When a titanium dioxide(0 0 1) slab (Pnma) (film thickness 4.5 Å) is calculated with DFT-PBEsol, the specific surface energy is 0.80 J/m². In the lab, TiO2 (rutile, P42/mnm) shows a mean surface energy of 2.2 J/m² (anhydrous surface).

We ran DFT-PBEsol on ordered ZnSe0.25S0.5Te0.25 (Amm2) and found that its longitudinal wave speed c_L in a polycrystal is 4.588 km/s, its v_t (polycrystal) is 2.429 km/s and its Θ_D (elastic) is 288.1 K.

When an Al_Si center (5-fold site) in LaIrSi3 (lanthanum iridium silicide) (I4mm) (Al doping level: 3.7%) is calculated with DFT-r2SCAN, the density of states N(E) averaged over approximately E_F ± 0.4 eV is 0.299 states/eV per atom.

We ran DFT-PBE on scheelite-type hafnium germanate and found that its calculated largest gap near E_F is 4.074 eV and its calculated gap between the highest occupied and lowest unoccupied levels is 4.074 eV.

When MgSn2GeO4 (Pm) is calculated with DFT (LDA), the effective mass of electrons is 0.36 m_0.

We ran revPBE on a LuCoTeSe(11-20) slab (P3m1) (film thickness 5.6 Å) (remark: doubtful: it includes the strain energy of another functional's geometry) and found that its specific surface energy is 0.69 J/m².

We ran PW91 on a Hf2N2O(1 0 1) slab (I4/mmm) (film thickness 7.4 Å) and found that its ionization energy is 5.05 eV.

We ran DFT-PBE on In3Cu5O4 (indium copper oxide) (P2) and found that its calculated energy gap is 0.00 eV.